Computed values

We ran r2SCAN+rVV10 on a gain peak (mostly the antisymmetric deformation of CH3 bonded to Si) in the infrared difference spectrum (after less before, reacting groups only, field normal to the surface, 20 cm-1 line width) of the step Hf-O-H* + SiMe3(NMe2) → Hf-O-SiMe3* + HNMe2 (earlier: HfCl4 binds at O-H and loses Cl as HCl, then H2O replaces the grafted group's Cl with OH, releasing HCl (three times)) on hydroxylated α-cristobalite SiO$_{2}$(101) (single silanols, 4.9 OH/nm²) (cell area 1.6 nm²) (remark: not checked against measurements; the product may have lower forms) and found that its infrared intensity gained (per cell, as that of one line of the same height) is 3.0 km/mol.